{"compound": "HfPtS4", "space_group": "P2/m", "system": "-2.4% (100) biaxial strain", "method": "PBE+D3(BJ)", "lowest q = 0 optical phonon frequency ν_opt (minus sign if imaginary) [cm^-1]": -87.27}
{"compound": "CrNSiTi", "space_group": "R3m", "method": "MACE-MPA-0 (machine-learned potential)", "lowest q = 0 optical phonon frequency ν_opt (minus sign if imaginary) [cm^-1]": 131.1}
{"compound": "Al3AsGa2P4", "space_group": "R3m", "method": "PET-OMAD-S (machine-learned potential)", "lowest q = 0 optical phonon frequency ν_opt (minus sign if imaginary) [cm^-1]": 52.08}
{"compound": "LiAuTe", "space_group": "P63/mmc", "method": "BLYP", "remark": "doubtful: it relaxed to a cell whose proportions differ from the given one's by over 8%", "lowest q = 0 optical phonon frequency ν_opt (minus sign if imaginary) [cm^-1]": -136.8}
{"compound": "antiperovskite InLa3N", "space_group": "Pm-3m", "method": "DFT-PBEsol", "lowest q = 0 optical phonon frequency ν_opt (minus sign if imaginary) [cm^-1]": 79.43}
{"compound": "Al8BaLa", "space_group": "Cmmm", "method": "PET-OMAD-S (machine-learned potential)", "lowest q = 0 optical phonon frequency ν_opt (minus sign if imaginary) [cm^-1]": 57.49}
{"compound": "HfTaGe2Si2", "space_group": "C2", "method": "SevenNet-0 (machine-learned potential)", "lowest q = 0 optical phonon frequency ν_opt (minus sign if imaginary) [cm^-1]": 77.03}
{"compound": "bromellite (BeO)", "measured": "electronic permittivity = 3 (wurtzite)", "method": "DFT-PBEsol", "lowest q = 0 optical phonon frequency ν_opt (minus sign if imaginary) [cm^-1]": 323.7, "orientationally averaged electronic relative permittivity εr,∞": 3.124}
{"compound": "HgMgS2", "space_group": "R3m", "method": "DFT-PBEsol", "lowest q = 0 optical phonon frequency ν_opt (minus sign if imaginary) [cm^-1]": 43.71}
{"compound": "IrCo2CuAl2", "space_group": "P-4m2", "method": "MACE-MPA-0 (machine-learned potential)", "remark": "not the ground state", "lowest q = 0 optical phonon frequency ν_opt (minus sign if imaginary) [cm^-1]": -39.36}
{"compound": "SnSi7", "space_group": "Amm2", "method": "DFT-PBEsol", "lowest q = 0 optical phonon frequency ν_opt (minus sign if imaginary) [cm^-1]": 56.06}
{"compound": "GeSi", "space_group": "R-3m", "method": "Tersoff (force field)", "lowest q = 0 optical phonon frequency ν_opt (minus sign if imaginary) [cm^-1]": 125.5}